Simulation summary

| crystal | system | theory | remark | result |
|---|---|---|---|---|
| a-In–Ga–Zn–O with cation ratio In:Ga:Zn = 4:1:1 | O atom (bonded to 2 In, 1 Ga and 1 Zn; 3.16 Å from the defect) at interstitial H (charge -1; as a hydroxyl; nearest metals In at 2.4 Å, Ga at 2.5 Å, In at 2.5 Å, In at 2.6 Å and Zn at 2.7 Å) | r2SCAN | such values missed their lab check; a learned potential made the glass; it may ionize in a larger cell; metals trap two of the electrons, and in HSE06 such forms are almost never as stable as charge +1; includes a lasting rearrangement of the glass | quadrupole coupling C_Q of ¹⁷O 1.63 MHz; field-gradient asymmetry η 0.10 |
| a-In–Ga–Zn–O with cation ratio In:Ga:Zn = 1:4:1 | O atom (bonded to 1 In and 2 Ga at 1.84 to 2.17 Å), pristine, quenched model 5 | LAK on r²SCAN geometries | such values missed their lab check; a learned potential made the glass | quadrupole coupling C_Q of ¹⁷O 5.92 MHz |
| gallium zinc oxide (amorphous, 1 Ga per 1 Zn) | O atom (bonded to 3 Ga; 2.78 Å from the defect) at an O vacancy holding two H (charge +2; as one H on metal and a hydroxyl; the missing O was bonded to 2 Ga and 1 Zn; nearest metals Ga at 1.5 Å, Zn at 2.4 Å, Ga at 2.5 Å, Zn at 3.1 Å and Zn at 3.3 Å) | r2SCAN | such values missed their lab check; a learned potential made the glass | quadrupole coupling C_Q of ¹⁷O 6.05 MHz; field-gradient asymmetry η 0.28 |
| gallium zinc oxide (amorphous, 5 Ga per 1 Zn) | O atom (bonded to 2 Ga and 1 Zn; 3.89 Å from the defect) at interstitial H (charge -1; as a hydroxyl; nearest metals Ga at 2.4 Å, Ga at 2.5 Å, Ga at 2.5 Å, Ga at 2.6 Å and Zn at 2.6 Å) | r2SCAN | such values missed their lab check; a learned potential made the glass; metals trap two of the electrons; includes a lasting rearrangement of the glass | quadrupole coupling C_Q of ¹⁷O 5.89 MHz; field-gradient asymmetry η 0.72 |